Calculated properties

Formula  Space group  System  Method  Remark  Result  experimental value
Ga5AlP6  Cm  -2% [010] uniaxial strain  PBE  -  directionally averaged hole effective mass (harmonic mean) 0.228 mₑ; total energy per atom referenced to zero strain 3.667 meV/atom; uniaxial tensile stress (negative in compression) -2.745 GPa  -
ordered Sc0.5Ga0.5N  P3m1  -  PBEsol  -  directionally averaged hole effective mass (harmonic mean) 2.401 mₑ  -
KLaTi2O6  P4/mmm  under +1.2% shear between [100] and [001]  LDA  doubtful  directionally averaged hole effective mass (harmonic mean) 1.321 mₑ  -
Bi2Sb4Se6Te3  -  2D slab, strained +1.2% along both in-plane axes  GLLB-SC  -  directionally averaged hole effective mass (harmonic mean) 1.014 mₑ  -
ordered WS1.25Se0.75  P3m1  biaxial ε_∥ = -3%, (0001) plane  LDA  -  directionally averaged hole effective mass (harmonic mean) 1.153 mₑ  -
CSiO4  I4_1md  +2.4% [110] uniaxial strain, lateral dimensions fixed  mBJ  -  directionally averaged hole effective mass (harmonic mean) 2.801 mₑ  -
h-BN  P6_3/mmc  under an applied pressure of 3 GPa  PBE  doubtful  directionally averaged hole effective mass (harmonic mean) 0.887 mₑ  -
GeTi3O8  Pmmm  -  PBE+U  -  directionally averaged hole effective mass (harmonic mean) 2.045 mₑ  -
HfZrTi2O8  Pmm2  -  PBE+D3(BJ)  doubtful  directionally averaged hole effective mass (harmonic mean) 1.161 mₑ  -
Tl3AsO3  R3m  -  TPSS  doubtful  directionally averaged hole effective mass (harmonic mean) 1.117 mₑ  -
GaAl2BN4  Pm  -  PBE  -  directionally averaged hole effective mass (harmonic mean) 0.692 mₑ  -
CsKAgLaCl6  F-43m  -  PBE  -  directionally averaged hole effective mass (harmonic mean) 0.929 mₑ  -
ordered W0.25Mo0.75O3  Pm  -0.75% [100] uniaxial strain  vdW-DF-cx  -  directionally averaged hole effective mass (harmonic mean) 1.713 mₑ  -
InGa5N6  Cm  -  revPBE  -  directionally averaged hole effective mass (harmonic mean) 0.421 mₑ  -
MnTe  Cmc2_1  +1.5% [010] uniaxial strain  vdW-DF2  -  directionally averaged hole effective mass (harmonic mean) 1.313 mₑ; highest spin moment of any atom 4.213 μ_B  MnTe (hexagonal, P63/mmc): hole mass 0.3 m_e (single crystal, 6e+18 carriers per cm³, 100 K, p-type, from thermopower and resistivity); unstrained MnTe (NiAs type, P63/mmc): ordered moment 5 μB (for Mn)
beta-Si3N4  -  -  LAK  -  directionally averaged hole effective mass (harmonic mean) 1.037 mₑ  -